Computed values

Within DFT (r2SCAN), wz-GaN with a cation-site Lu concentration of 8.33% (stress-free, one quasi-random Ga44Lu4N48 cell, single domain) (remark: not checked against measurements) is found to have a stiffness matrix element C11 of 327 GPa, a stiffness matrix element C12 of 132 GPa, a stiffness matrix element C13 of 106 GPa, a stiffness matrix element C33 of 339 GPa and a stiffness matrix element C44 of 89 GPa.
HfO2 in space group Pca2₁ (No. 29) ((011) film at +2% biaxial strain, single domain, axis 1 the long one and 3 along the polarization as counted from fluorite) was studied in DFT (PBEsol) (remark: not checked against measurements), where its stiffness matrix element C11 equals 290 GPa, its stiffness matrix element C22 equals 367 GPa, its stiffness matrix element C33 equals 366 GPa, its stiffness matrix element C23 equals 113 GPa, its stiffness matrix element C13 equals 76 GPa and its stiffness matrix element C12 equals 107 GPa.